At the PBEsol level, hexagonal yttrium disilicide (+1.12% shear strain between [1-100] and [11-20]) (remark: doubtful: the k-mesh, or the interpolation on it, may be too coarse) shows a strain energy per atom of -0.295 meV/atom and a shearing stress of -0.321 GPa.
At the PBEsol level, HgGa4As4Se (space group R3m) (+3.6% uniaxial strain along [1-100], other dimensions held) shows a strain energy per atom of 9.992 meV/atom and a uniaxial stress (+ tensile, − compressive) of 3.790 GPa.
According to CHGNet 0.3.0 (machine-learned potential), Ti2ZnN MAX phase (-1% biaxial strain in the (0001) plane) has a strain energy per atom of 1.359 meV/atom and a mean in-plane stress (negative in compression) of -1.785 GPa.
According to PBEsol, Ga2CrTeO8 (space group Cmmm) (-1.2% biaxial strain in the (001) plane) (remark: doubtful: two programs disagree under PBEsol) has a strain energy per atom of -5.108 meV/atom.
According to PET-OMat-S+D3(BJ) (machine-learned potential), Ga3Al3As2Sb4 (space group P3m1) (-1.6% biaxial strain in the (10-10) plane) has a strain energy per atom of 4.914 meV/atom and a mean in-plane stress (negative in compression) of -1.840 GPa.
At the LDA level, GeSi5 (space group P3m1) (+1.2% uniaxial strain along [11-20]) shows a strain energy per atom of 1.471 meV/atom and a uniaxial stress (+ tensile, − compressive) of 1.949 GPa.
According to LDA, CsCl-type PdAl (-0.8% biaxial strain in the (001) plane) (remark: doubtful: the k-mesh, or the interpolation on it, may be too coarse) has a strain energy per atom of 0.083 meV/atom and a mean in-plane stress (negative in compression) of -0.614 GPa.
At the MACE-MPA-0+D3(BJ) (machine-learned potential) level, NaHg2GaS4 (space group I-42m) (+2.25% biaxial strain in the (001) plane, other dimensions held) shows a strain energy per atom of 8.881 meV/atom and a mean in-plane stress (negative in compression) of 2.461 GPa.
According to MACE-MPA-0 (machine-learned potential), MnFe8Pd2Ni (space group Pmm2) (+1.2% uniaxial strain along [001]) has a strain energy per atom of 0.401 meV/atom and a uniaxial stress (+ tensile, − compressive) of 0.889 GPa.
At the PET-OMAD-S (machine-learned potential) level, Ag2Cd2InGa (space group Pm) (+2.4% biaxial strain in the (001) plane) shows a strain energy per atom of 4.785 meV/atom and a mean in-plane stress (negative in compression) of 1.578 GPa.
According to r²SCAN, Si5Ge3Sn2 (space group Cm) (+1.5% uniaxial strain along [001]) has a strain energy per atom of 2.347 meV/atom and a uniaxial stress (+ tensile, − compressive) of 2.227 GPa.
According to WC, chalcopyrite cadmium tin arsenide (space group I-42d) (+1.5% biaxial strain in the (110) plane) has a strain energy per atom of 3.879 meV/atom and a mean in-plane stress (negative in compression) of 1.467 GPa.
According to MACE-MPA-0 (machine-learned potential), Ca2Co2SiN (space group Immm) (-1.5% biaxial strain in the (010) plane, other dimensions held) has a strain energy per atom of 3.823 meV/atom and a mean in-plane stress (negative in compression) of -2.590 GPa.
At the PET-OMat-S (machine-learned potential) level, Al4GaNP4 (space group Imm2) (+2% uniaxial strain along [001]) shows a strain energy per atom of 2.090 meV/atom and a uniaxial stress (+ tensile, − compressive) of 1.838 GPa.
At the r²SCAN level, CdSnZn2Te4 (space group I-4) (+0.75% biaxial strain in the (001) plane) shows a strain energy per atom of 0.425 meV/atom and a mean in-plane stress (negative in compression) of 0.256 GPa.
According to r²SCAN, AuCuBr6 (space group R-3) (-3% biaxial strain in the (0001) plane, other dimensions held) has a strain energy per atom of 7.989 meV/atom and a mean in-plane stress (negative in compression) of -1.665 GPa.
At the HSE06 level, Ca2Ni2O5 (space group P4/mmm) (+2.4% biaxial strain in the (110) plane) shows a strain energy per atom of 11.98 meV/atom and a mean in-plane stress (negative in compression) of 7.096 GPa.
According to PBEsol, Cu2CdGeSe2Te2 (space group C2) (-2.4% biaxial strain in the (010) plane, other dimensions held) has a strain energy per atom of 12.46 meV/atom and a mean in-plane stress (negative in compression) of -3.363 GPa.
According to SevenNet-l3i5+D3(BJ) (machine-learned potential), BaCaPb (space group Pnma) (-1.5% biaxial strain in the (100) plane, other dimensions held) has a strain energy per atom of 3.527 meV/atom and a mean in-plane stress (negative in compression) of -1.020 GPa.
At the SevenNet-0 (machine-learned potential) level, Ba2TiSnS6 (space group P4mm) (-1.6% biaxial strain in the (001) plane) shows a strain energy per atom of 3.669 meV/atom and a mean in-plane stress (negative in compression) of -1.387 GPa.
At the MACE-MPA-0 (machine-learned potential) level, Ni6SiGe (space group R-3m) (+1% uniaxial strain along [0001]) shows a strain energy per atom of 0.976 meV/atom and a uniaxial stress (+ tensile, − compressive) of 2.800 GPa.
According to MACE-MPA-0 (machine-learned potential), BaCaTi2O6 (space group Amm2) (+3% biaxial strain in the (010) plane) has a strain energy per atom of 16.93 meV/atom and a mean in-plane stress (negative in compression) of 6.610 GPa.
At the Stillinger-Weber (force field) level, zinc telluride (ZnTe) (space group P42/mnm) (+3% shear strain between [110] and [001]) shows a strain energy per atom of 1.787 meV/atom and a shearing stress of 0.607 GPa.
At the PBEsol level, BeCuGaSe3 (space group Cc) (-1% biaxial strain in the (001) plane) shows a strain energy per atom of 2.035 meV/atom and a mean in-plane stress (negative in compression) of -1.610 GPa.